Calculated properties

Formula & Symmetry & System & Method & Electron affinity [eV] \\
\hline
In6PSb5 & C2 & (100) surface, 13.6 Å film & HSE06 & 3.9 \\
AuAsTe & Pca2$_{1}$ & freestanding sheet, 1L & rVV10 & 4.3 \\
Mg$_{3}$SSe$_{2}$(1 0 0) surface & Immm & t$_{film}$ = 9.5 Å & HSE06 & 3.5 \\
SnGe$_{8}$C(11-20) surface & R3m & t$_{film}$ = 7.9 Å & r2SCAN & 4.6 \\
Mg2CdZn2S5 & I-4m2 & (100) surface, 3.9 Å film & HSEsol & 3.1 \\
PtTeCl$_{2}$ & P-1 & freestanding sheet, 4-layer-thick film & r2SCAN & 5.6 \\
Ca2AsI & R-3m & (11-20) surface, 8.7 Å film & HSE06 & 2.3 \\
MgCd4Se5 & Cm & (010) surface, 8.6 Å film & vdW-DF-cx & 4.1 \\
potassium hexafluoroantimonate (KSbF$_{6}$) & Fm-3m & (0 0 1) facet, t$_{film}$ = 9.0 Å & r2SCAN & 4.0 \\
ZrTiS$_{4}$ & P2/m & freestanding sheet, 1L & r2SCAN+D3(BJ) & 5.7 \\
Pb3Sn2Se5 & - & (010) film, about 9 Å thick ({100} on the underlying cubic axes) & LDA & 3.9 \\
monoclinic AlNbO4 & C2/m & (001) surface, 18.5 Å film & PBEsol & 3.7 \\
ordered Rb0.5K2.5P(11-20) surface & P3m1, trigonal & slab thickness = 5.7 Å & vdW-DF-cx & 0.6 \\
Ag2InGaTe4 & I-42m & (100) surface, 15.7 Å film & BEEF-vdW & 4.2 \\
Hf2SSe3 & - & sheet & HSE06 & 4.8 \\
InAlCl$_{6}$ & C2 & freestanding sheet, 4-layer-thick film & PBEsol+D3 & 3.9 \\
Ca$_{2}$MnBr$_{6}$ & C2/m & freestanding sheet, 1L & r2SCAN+rVV10 & 3.7 \\
YTiF6 & Fm-3m & (001) surface, 4.1 Å film & HSE06 & 3.3 \\
Sn$_{3}$S$_{4}$Se$_{2}$ & - & freestanding sheet & r2SCAN & 5.2 \\
Tl$_{2}$S$_{2}$Te(1 1 0) surface & Cmc2$_{1}$ & t$_{film}$ = 17.8 Å & PBEsol & 4.1 \\
Pb$_{3}$SnSSe$_{3}$(0 1 0) surface & Cm & t$_{film}$ = 6.4 Å & HSE06 & 3.7 \\
CsCu2Cl2I & P21/m & (100) surface, 21.2 Å film & HSE12s & 2.0 \\
HgZn$_{3}$Se$_{4}$(11-20) surface & P3m1 & t$_{film}$ = 10.1 Å & HISS & 3.9 \\
CuZnAs(11-20) surface & P6$_{3}$mc & t$_{film}$ = 8.2 Å & SCAN+rVV10 & 4.3 \\